First-principles data

Crystal & Symmetry & Theory & ħω_p of the lowest plasmon (most conductive polarisation or polarisation average) [eV] \\
\hline
LiCu$_3$S$_8$ & C2/m & r2SCAN, for the best-conducting or the mean polarisation & 2.16 \\
BaZnSn$_3$ & I4mm & r2SCAN, for the best-conducting or the mean polarisation & 11.36 \\
Pd$_4$ZnAl$_3$ & R3 & r2SCAN, for the best-conducting or the mean polarisation & 18.02 \\
L12 ScIr$_3$ & Pm-3m & r2SCAN, for the best-conducting or the mean polarisation & 12.85 \\